Simulation summary

optB88-vdW gives BaCaSbH in P6_3mc, hexagonal an incompressibility of 29 GPa.